DFT results

* LaCoSb (I41md): PBEsol min. optical phonon freq. at Γ (imag. as negative) 38.43 cm-1